Computed values

[GGA-PBEsol] BaCa3O4 [Cmmm]: V/N = 15.4 Å3/atom
[LDA] orthorhombic IrTl2PO8 [Cmmm, orthorhombic] (remark: doubtful: the smearing may have much effect on the result): spin polarisation of the electronic states near the Fermi level = 4.30 %, max. atomic spin moment ms = 0.318 μ_B
[GGA-PBEsol] FeRuPt4Ni4 [P4mm], +1.5% biaxial strain in the (110) plane: out-of-plane strain ε⊥ for the (110) orientation = -1.560 %
[PET-OMat-S (machine-learned potential)] tetragonal Rh4AuMg3 [P4/mmm, tetragonal] (remark: without LO-TO splitting): highest-frequency Γ mode without LO–TO splitting = 316 cm^-1
[r²SCAN] trigonal CaInVF6 [P312, trigonal], -1% uniaxial strain along [0001]: magnetization M = 0.22 μB per atom
[AM05] MnRhCoGe [F-43m]: mean density of states in a window of roughly ±0.2 eV centred on EF = 0.308 states/eV per atom, mean Fermi velocity ⟨vF⟩ = 5.398 10⁵ m/s, spin polarisation of the electronic states near the Fermi level = 71.83 %, max. atomic spin moment ms = 3.249 μ_B
[rev-vdW-DF2] orthorhombic CrTe5 [Cmcm, orthorhombic]: mean density of states in a window of roughly ±0.4 eV centred on EF = 0.485 states/eV per atom, spin polarisation of the electronic states near the Fermi level = 62.60 %, max. atomic spin moment ms = 2.487 μ_B
[r²SCAN] tetragonal WRh2Al [P4/mmm, tetragonal], +2% biaxial strain in the (100) plane: mean density of states in a window of roughly ±0.2 eV centred on EF = 0.310 states/eV per atom, mean Fermi velocity ⟨vF⟩ = 6.128 10⁵ m/s, E_strained − E_unstrained = 17.85 meV atom⁻¹, mean in-plane normal stress in the tension-positive convention = 9.984 GPa